Calculated properties

DFT-r2SCAN gives MgAg₂Zn₆ (space group Immm) a Fermi-level density of states of 0.27 per eV per atom.

DFT-r2SCAN gives Ba₂Ca₃InAl₅ (space group P6̄m2) a Fermi-level density of states of 0.52 per eV per atom.

r²SCAN+rVV10 gives La4BiTe3 (space group R-3m) a Fermi-level density of states of 0.58 per eV per atom.

DFT-r2SCAN gives Sr₂Zn₅In (space group Cmcm) a Fermi-level density of states of 0.54 per eV per atom.

DFT-r2SCAN gives nickel monophosphide (NiP) (space group Cmc2₁) a Fermi-level density of states of 0.37 per eV per atom.

DFT-r2SCAN predicts that LaIrPd₂Al₄ (space group R3̄m) has a Fermi-level density of states of 0.38 per eV per atom.

DFT-r2SCAN gives Y₃Sc₄Pd₄ (space group Immm) a Fermi-level density of states of 0.96 per eV per atom.

DFT-r2SCAN predicts that FeIr3Zn2 (space group Cmmm) has a Fermi-level density of states of 0.30 per eV per atom.

DFT-r2SCAN predicts that Hf₂Ti₄Ga₃N₃ (space group C2/c) has a Fermi-level density of states of 0.37 per eV per atom.

DFT-r2SCAN predicts that NdOs₂ Laves phase has a Fermi-level density of states of 0.98 per eV per atom.

DFT-r2SCAN gives Ti₆MoRh₅ (space group Cmmm) a Fermi-level density of states of 0.90 per eV per atom.

DFT-r2SCAN gives Cu2Ag7 (space group C2/m) a Fermi-level density of states of 0.26 per eV per atom.

DFT-r2SCAN predicts that CaThH4 (space group P4/mmm) has a Fermi-level density of states of 0.24 per eV per atom.

r²SCAN+U gives Sr₂LaMn₂O₇ (space group I4/mmm) a Fermi-level density of states of 0.066 per eV per atom.

DFT-r2SCAN gives milotaite (PdSbSe) a Fermi-level density of states of 0.42 per eV per atom.

DFT-r2SCAN predicts that MgPt₃Sn₅ (space group C2/c) has a Fermi-level density of states of 0.33 per eV per atom.